PBE0-D3(BJ)/SMD//B3LYP-D4 gives the aqueous cleavage of the Si-H bond of Si(SiH3)(SnH3)(OH)-H (a cluster model of SiGeSn) by HF (3 further explicit waters, etchant at 1 mol/L, associative path) (remark: this method missed its lab check; the change with temperature is unreliable) a log10 of the Eyring rate constant per bond (s⁻¹) at 80 °C and 1 M etchant of 2.5.
LC-ωPBE-D3(BJ)/SMD//B3LYP-D4 predicts that the breaking of the Si-N bond in a cluster model of SiCN, Si(CH3)(OH)2-NHSiH3, by HF with H3O⁺ participation in the aqueous phase (with 3 extra water molecules treated explicitly, 1 mol L⁻¹ preassembled etchant, via an associative pathway) (remark: this method missed its lab check; the change with temperature is unreliable; ωB97M-V's Si-N barriers are far below those from measured etch rates) has a log10 of the Eyring rate constant per bond (s⁻¹) at 80 °C and 1 M preassociated etchant of 7.8.
ωB97M-V/C-PCM//B3LYP-D4 predicts that cleavage of the Si–O bond by the oxygen atom of NH2OH in a Si(OSiH3)F2-OSiH3 cluster representing SiO2 in water (3 additional explicit water molecules, 1 M etchant, associative mechanism) (remark: this method missed its lab check; the change with temperature is unreliable) has a log10 of the Eyring rate constant per bond (s⁻¹) at 80 °C and 1 M etchant of 1.5.
ωB97M-V/C-PCM//B3LYP-D4 gives the cleavage of the Si–Si bond in the Si cluster model Si(SiH3)F2-SiH3 by aqueous F⁻ (3 additional explicit water molecules, 1 M etchant, associative mechanism) (remark: this method missed its lab check; the change with temperature is unreliable) a log10 of the Eyring rate constant per bond (s⁻¹) at 80 °C and 1 M etchant of 4.6.
ωB97M-V/C-PCM//B3LYP-D4 gives hydrolytic cleavage of the indium–arsenic bond of the InAs model compound In(OH)2(H2O)-AsH2 by H3O⁺ in aqueous acid (1 M etchant, +3 explicit H2O, hydrolytic cleavage) (remark: this method missed its lab check; the change with temperature is unreliable; the metal has fewer neighbors than in many solids, so may react far more easily than its film; the metal may hold too few waters; ωB97M-V's barriers on metals are below measured ones) a log10 of the Eyring rate constant per bond (s⁻¹) at 80 °C and 1 M etchant of -5.6 and a log10 of the Eyring rate constant per bond (s⁻¹) at 160 °C and 1 M etchant of -2.3.
r²SCAN-D4/SMD//B3LYP-D4 predicts that the breaking of the Nb-O bond in a cluster model of Nb2O5, NbO(OH)2-ONbO(OH)2, by HF with H3O⁺ participation in the aqueous phase (3 extra explicit H2O, [preassociated etchant] = 1 M, via initial coordination of the entering group to the metal) (remark: this method missed its lab check; the change with temperature is unreliable; the metal has fewer neighbors than in many solids, so may react far more easily than its film; the metal may hold too few waters; ωB97M-V's barriers on metals are below measured ones; forms with a further bridge, which can be much lower, were left out) has a log10 of the Eyring rate constant per bond (s⁻¹) at 80 °C and 1 M preassociated etchant of 8.5.
PBE0-D3(BJ)/SMD//B3LYP-D4 gives rupture of the silicon–carbon bond of the low-k organosilicate model compound Si(OSiH3)2(OH)-CH3 by the OH⁻ anion in an aqueous medium (3 additional explicit water molecules, 1 M etchant, associative mechanism) (remark: this method missed its lab check; the change with temperature is unreliable) a log10 of the Eyring rate constant per bond (s⁻¹) at 80 °C and 1 M etchant of -8.8.
ωB97M-V/C-PCM//B3LYP-D4 gives Si–O bond cleavage in SiH(OH)2–OSiH3 (HSQ cluster model) by H3PO4 in aqueous solution (3 additional explicit water molecules, 1 M etchant, associative mechanism) (remark: this method missed its lab check; the change with temperature is unreliable) a log10 of the Eyring rate constant per bond (s⁻¹) at 80 °C and 1 M etchant of 1.0 and a log10 of the Eyring rate constant per bond (s⁻¹) at 160 °C and 1 M etchant of 1.2.
r²SCAN-D4/SMD//B3LYP-D4 gives hydrolytic cleavage of the silicon–oxygen bond of the SiO2 model compound Si(OSiH3)2Cl-OSiH3 by H3O⁺ in aqueous acid (3 additional explicit water molecules, 1 M etchant, associative mechanism) (remark: this method missed its lab check; the change with temperature is unreliable; a lower path may exist; probably too high, as the hydronium must stay beside the bond) a log10 of the Eyring rate constant per bond (s⁻¹) at 80 °C and 1 M etchant of -6.1 and a log10 of the Eyring rate constant per bond (s⁻¹) at 160 °C and 1 M etchant of -4.5.
r²SCAN-D4/SMD//B3LYP-D4 predicts that the reaction of H3PO4 with Si(OSiH3)2F–OSiH3 (model compound for SiO2) that cleaves the Si–O linkage in aqueous solution (3 additional explicit water molecules, 1 M etchant, associative mechanism) (remark: this method missed its lab check; the change with temperature is unreliable) has a log10 of the Eyring rate constant per bond (s⁻¹) at 80 °C and 1 M etchant of 2.7 and a log10 of the Eyring rate constant per bond (s⁻¹) at 160 °C and 1 M etchant of 2.5.
PBE0-D3(BJ)/SMD//B3LYP-D4 predicts that the reaction of HBr with Ga(OH)2(H2O)–PH2 (model compound for GaP) that cleaves the Ga–P linkage in aqueous solution (3 extra explicit H2O, [preassociated etchant] = 1 M, via initial coordination of the entering group to the metal) (remark: this method missed its lab check; the change with temperature is unreliable; the metal has fewer neighbors than in many solids, so may react far more easily than its film; the metal may hold too few waters; ωB97M-V's barriers on metals are below measured ones) has a log10 of the Eyring rate constant per bond (s⁻¹) at 80 °C and 1 M preassociated etchant of 3.7.
PBE0-D3(BJ)/SMD//B3LYP-D4 predicts that the aqueous cleavage of the Si-O bond of SiF3-OAs(OH)2 (a cluster model of arsenic-doped oxide) by F⁻ (3 additional explicit water molecules, 1 M etchant, associative mechanism) (remark: this method missed its lab check; the change with temperature is unreliable) has a log10 of the Eyring rate constant per bond (s⁻¹) at 80 °C and 1 M etchant of 7.2.
PBE0-D3(BJ)/SMD//B3LYP-D4 gives the aqueous cleavage of the Si-O bond of Si(CH3)-O at a corner of the cage Si4O6, whose other corners bear H (a cluster model of a low-k organosilicate) by F⁻ (3 additional explicit water molecules, 1 M etchant, associative mechanism) (remark: this method missed its lab check; the change with temperature is unreliable) a log10 of the Eyring rate constant per bond (s⁻¹) at 80 °C and 1 M etchant of 4.0.
DLPNO-CCSD(T)/CBS//B3LYP-D4 plus ωB97M-V/SMD solvation predicts that the Si-Si bond-breaking attack of OH⁻(aq) on the SiH2F-SiH3 cluster model of silicon (3 additional explicit water molecules, 1 M etchant, associative mechanism) (remark: this method missed its lab check; the change with temperature is unreliable; rough, as its top isn't a saddle) has a log10 of the Eyring rate constant per bond (s⁻¹) at 80 °C and 1 M etchant of 5.8.
PBE0-D3(BJ)/SMD//B3LYP-D4 predicts that the rupture of the Ge–H bond in Ge(GeH3)2(OH)-H (a cluster representing germanium) on reaction with HF2⁻ in aqueous medium (3 additional explicit water molecules, 1 M etchant, associative mechanism) (remark: this method missed its lab check; the change with temperature is unreliable; ωB97M-V's barriers for Ge and SiGe are far above those from measured etch rates) has a log10 of the Eyring rate constant per bond (s⁻¹) at 80 °C and 1 M etchant of -5.7.
PBE0-D3(BJ)/SMD//B3LYP-D4 gives the scission of the Si-N bond of Si(OH)3-NHSiH3 (a Si3N4 model cluster) by H2F3⁻ in aqueous solution (3 additional explicit water molecules, 1 M etchant, associative mechanism) (remark: this method missed its lab check; the change with temperature is unreliable; ωB97M-V's Si-N barriers are far below those from measured etch rates) a log10 of the Eyring rate constant per bond (s⁻¹) at 80 °C and 1 M etchant of 2.8.
LC-ωPBE-D3(BJ)/SMD//B3LYP-D4 predicts that attack by H3PO4(aq) on the SiON model cluster Si(OSiH3)2(NH2)-NHSiH3 with rupture of the Si–N bond (3 additional explicit water molecules, 1 M etchant, associative mechanism) (remark: this method missed its lab check; the change with temperature is unreliable; probably overstates the barrier, as another protonated group would leave first; ωB97M-V's Si-N barriers are far below those from measured etch rates) has a log10 of the Eyring rate constant per bond (s⁻¹) at 80 °C and 1 M etchant of 7.7 and a log10 of the Eyring rate constant per bond (s⁻¹) at 160 °C and 1 M etchant of 6.5.
ωB97M-V/C-PCM//B3LYP-D4 predicts that hydrolytic cleavage of the gallium–arsenic bond of the GaAs model compound Ga(OH)2(H2O)-AsH2 by H3O⁺ in aqueous acid (1 M etchant, +6 explicit H2O, hydrolytic cleavage) (remark: this method missed its lab check; the change with temperature is unreliable; the metal has fewer neighbors than in many solids, so may react far more easily than its film; the metal may hold too few waters; ωB97M-V's barriers on metals are below measured ones) has a log10 of the Eyring rate constant per bond (s⁻¹) at 80 °C and 1 M etchant of -2.1 and a log10 of the Eyring rate constant per bond (s⁻¹) at 160 °C and 1 M etchant of 0.5.
LC-ωPBE-D3(BJ)/SMD//B3LYP-D4 gives the splitting of Si(OH)3-OH at its Si-O bond by H2F3⁻ dissolved in water (3 additional explicit water molecules, 1 M etchant, associative mechanism) (remark: this method missed its lab check; the change with temperature is unreliable) a log10 of the Eyring rate constant per bond (s⁻¹) at 80 °C and 1 M etchant of 3.4.
PBE0-D3(BJ)/SMD//B3LYP-D4 predicts that the aqueous cleavage of the Si-H bond of Si(SiH3)(NH2)(OH)-H (a cluster model of silicon with nitrogen) by water (model with 3 extra explicit waters, reacting associatively in pure water) (remark: this method missed its lab check; the change with temperature is unreliable; probably overstates the barrier, as another protonated group would leave first) has a log10 of the reaction rate per bond in 1/s from the Eyring equation for pure water at 80 °C of 1.3 and a log10 of the reaction rate per bond in 1/s from the Eyring equation for pure water at 160 °C of 1.9.
PBE0-D3(BJ)/SMD//B3LYP-D4 predicts that Si–O scission (cluster: Si(CH3)(OH)2-OSiH3, model for: low-k SiCOH, etchant: aq. F⁻) (3 additional explicit water molecules, 1 M etchant, associative mechanism) (remark: this method missed its lab check; the change with temperature is unreliable) has a log10 of the Eyring rate constant per bond (s⁻¹) at 80 °C and 1 M etchant of 1.3.
ωB97M-V/C-PCM//B3LYP-D4 gives the aqueous cleavage of the Si-O bond of SiF-O at a corner of the cage Si4O6, whose other corners bear H (a cluster model of SiO2) by HF2⁻ (3 additional explicit water molecules, 1 M etchant, associative mechanism) (remark: this method missed its lab check; the change with temperature is unreliable) a log10 of the Eyring rate constant per bond (s⁻¹) at 80 °C and 1 M etchant of 5.6.
LC-ωPBE-D3(BJ)/SMD//B3LYP-D4 gives the reaction of H3PO4 with GeH2(OH)–TeGeH3 (model compound for GeTe) that cleaves the Ge–Te linkage in aqueous solution (3 extra explicit H2O, [etchant] = 1 M, direct route, no adduct) (remark: this method missed its lab check; the change with temperature is unreliable; the vibrations don't confirm a saddle) a log10 of the Eyring rate constant per bond (s⁻¹) at 80 °C and 1 M etchant of 0.1 and a log10 of the Eyring rate constant per bond (s⁻¹) at 160 °C and 1 M etchant of 0.3.
ωB97M-V/C-PCM//B3LYP-D4 predicts that the aqueous cleavage of the As-O bond of As(OH)2-OAs(OH)2 (a cluster model of the native oxide of a III-V compound of As) by HF (3 extra explicit H2O, [etchant] = 1 M, direct route, no adduct) (remark: this method missed its lab check; the change with temperature is unreliable) has a log10 of the Eyring rate constant per bond (s⁻¹) at 80 °C and 1 M etchant of 0.2.